When the gas-phase dissociative electron attachment e⁻ + InMe(NH2) → InMe + NH2⁻ is calculated with ωB97M-V//ωB97X-D3(BJ) (remark: not checked against measurements), the thermochemical threshold at 0 K is 0.97 eV.

When electron-impact dissociative attachment of GeFBr3 gas forming GeBr3 and F⁻ is calculated with PBE0-D3(BJ)//ωB97X-D3(BJ) (remark: not checked against measurements), the thermochemical threshold at 0 K is 1.53 eV.

When the gas-phase dissociative electron attachment e⁻ + HfMeF → HfMe + F⁻ is calculated with B2GP-PLYP-D3(BJ)//ωB97X-D3(BJ) (remark: not checked against measurements; the spin-orbit correction may lower a closed shell slightly too much), the thermochemical threshold at 0 K is 3.49 eV.

We ran B2GP-PLYP-D3(BJ)//ωB97X-D3(BJ) on the gas-phase dissociative electron attachment e⁻ + Ru(MeCp)H → RuH + MeCp⁻ (remark: not checked against measurements) and found that its thermochemical threshold at 0 K is 2.44 eV.

We ran CCSD(T)//ωB97X-D3(BJ) on dissociative electron ionisation of isolated CF3CH2 (products: CF3, CH2⁺, 2 e⁻) (parent molecule: 2,2,2-trifluoroethyl radical) (remark: not checked against measurements) and found that its thermochemical threshold at 0 K is 14.92 eV.

When the gas-phase dissociative electron attachment e⁻ + PtHMe3 → PtHMe2⁻ + CH3 is calculated with r²SCAN-D4//ωB97X-D3(BJ) (remark: not checked against measurements), the thermochemical threshold at 0 K is -0.16 eV.

When electron-impact dissociative attachment of PtOF gas forming PtO and F⁻ is calculated with ωB97M-V//ωB97X-D3(BJ) (remark: not checked against measurements; a ground state's spin is unsure), the thermochemical threshold at 0 K is 0.70 eV.

We ran r²SCAN-D4//ωB97X-D3(BJ) on the gas-phase ion-pair formation e⁻ + GeCpMe3 → GeMe3⁺ + Cp⁻ + e⁻ (remark: not checked against measurements) and found that its thermochemical threshold at 0 K is 7.24 eV.

We ran r²SCAN-D4//ωB97X-D3(BJ) on the gas-phase dissociative ionization e⁻ + SiMe3(NEtMe) → SiMe3 + NEtMe⁺ (rearranged) + 2 e⁻ (remark: not checked against measurements) and found that its thermochemical threshold at 0 K is 9.03 eV.

When electron-impact dissociative attachment of RuBr(CO)3 gas forming Ru(CO)3 and Br⁻ is calculated with B2GP-PLYP-D3(BJ)//ωB97X-D3(BJ) (remark: not checked against measurements), the thermochemical threshold at 0 K is -0.43 eV.

When the gas-phase ion-pair formation e⁻ + SiH3Ph → SiH2Ph⁺ + H⁻ + e⁻ is calculated with CCSD(T)//ωB97X-D3(BJ) (remark: not checked against measurements), the thermochemical threshold at 0 K is 9.92 eV.

We ran ωB97M-V//ωB97X-D3(BJ) on the gas-phase dissociative ionization e⁻ + Ru(CO)3(NMe3) → Ru(CO)3 + NMe3⁺ + 2 e⁻ (remark: not checked against measurements) and found that its thermochemical threshold at 0 K is 9.25 eV.

We ran ωB97M-V//ωB97X-D3(BJ) on the gas-phase dissociative electron attachment e⁻ + Se(OH)(OMe) → Se(OMe) + OH⁻ (remark: not checked against measurements) and found that its thermochemical threshold at 0 K is 1.14 eV.

When the gas-phase dissociative electron attachment e⁻ + SbH2(NCO) → SbH2 + NCO⁻ is calculated with PBE0-D3(BJ)//ωB97X-D3(BJ) (remark: not checked against measurements), the thermochemical threshold at 0 K is -0.26 eV.

When the gas-phase dissociative ionization e⁻ + MoOCl(NH2) → MoO(NH2) + Cl⁺ + 2 e⁻ is calculated with ωB97M-V//ωB97X-D3(BJ) (remark: not checked against measurements; a ground state's spin is unsure), the thermochemical threshold at 0 K is 17.44 eV.

When the gas-phase dissociative ionization e⁻ + Ni(C2H4)(CO)3 → Ni(C2H4)(CO)2⁺ + CO + 2 e⁻ is calculated with PBE0-D3(BJ)//ωB97X-D3(BJ) (remark: not checked against measurements; the double hybrid and the other functionals disagree), the thermochemical threshold at 0 K is 8.31 eV.